Calculated properties

Within N12-SX, CoSn4 (Ccce) is found to have a density of states within about 0.4 eV of the Fermi level of 0.294 states/eV per atom.
NiAs-type titanium monoselenide (-2% biaxial strain in the (11-20) plane) was studied in DFT-r2SCAN, where its strain normal to the (11-20) plane equals 2.224 %.
Within DFT-PBEsol, MoRu₂Al (P4/mmm) is found to have a density of states within about 0.2 eV of the Fermi level of 0.572 states/eV per atom, a mean Fermi velocity of 4.976 10⁵ m/s, a shear modulus (Hill average) of 130.2 GPa, a Young's modulus (Hill average) of 335.5 GPa, an elastic constant C11 of 405.9 GPa and an elastic constant C12 of 165.7 GPa.
La2TaNb3Ir4 (C222) was studied in optB86b-vdW (remark: doubtful: it includes the strain energy of another functional's geometry), where its energy of formation equals -0.54 eV/atom.